DFT results

Calculations on manganese metal (space group Fm-3m) with GGA-PBE (remark: doubtful) yield a density of states within about 0.4 eV of the Fermi energy of 1.503 states/eV per atom.
Calculations on Pt<sub>8</sub>GeSi<sub>7</sub> (space group Pm) with GGA-PBE yield a density of states within about 0.4 eV of the Fermi energy of 0.254 states/eV per atom.
With GGA-PBEsol, we obtain for BaFeNiAl9 (space group P-6m2) a density of states within about 0.4 eV of the Fermi energy of 0.274 states/eV per atom and a BaFe<sub>2</sub>Al<sub>9</sub>–BaNi<sub>2</sub>Al<sub>9</sub> mixing energy (P6/mmm endmembers as reference) of -27.73 meV/atom.
With r²SCAN, we obtain for S substituting for N in VN (space group P63/mmc) (12.5% S) a density of states within about 0.4 eV of the Fermi energy of 0.547 states/eV per atom.
Calculations on substitutional Pb on the Ta site (Pb<sub>Ta</sub>) (site 2 of 2) in Hf<sub>2</sub>Ta<sub>2</sub>NbC<sub>5</sub> (space group Cm) (substitution level 1/6) with r2SCAN+SOC yield a density of states within about 0.4 eV of the Fermi energy of 0.252 states/eV per atom.
Calculations on Zn3PbSn2As6 (space group P-4m2) with GGA-PBE yield a density of states within about 0.4 eV of the Fermi energy of 0.082 states/eV per atom.
Calculations on substitutional W on the Nb site (W<sub>Nb</sub>) in diniobium nitride (space group P-3m1) (substitution level 1/18) with r²SCAN yield a density of states within about 0.4 eV of the Fermi energy of 0.467 states/eV per atom.
With GGA-PBEsol, we obtain for substitutional Mn on the Fe site (Mn<sub>Fe</sub>) (site 1 of 2) in Fe<sub>2</sub>W (space group P6<sub>3</sub>/mmc) (4.17% Mn doping) (remark: doubtful) a density of states within about 0.4 eV of the Fermi energy of 1.174 states/eV per atom, a near-E<sub>F</sub> spin polarization of 4.60 %, a M<sub>tot</sub> per cell of 13.34 μB and a largest local spin magnetic moment μ<sub>spin</sub> of 1.156 μB.